Calculated properties

- NbSbO4 [Pna21], Nb vacancy: r2SCAN with HSE06 band edges (remark: further charges may be stable) unpaired electrons (charge +3) 0.00, unpaired electrons (charge -1) 2, unpaired electrons (charge -3) 0.00, unpaired electrons (charge -5) 0.00
- Ag2Cd3P10 [R3m], selenium dopant on a phosphorus site, site 9b at 0.18 0.82 0.24: r2SCAN with HSE06 band edges unpaired electrons (charge +1) 0.00, unpaired electrons (charge 0) 1, unpaired electrons (charge -1) 0.00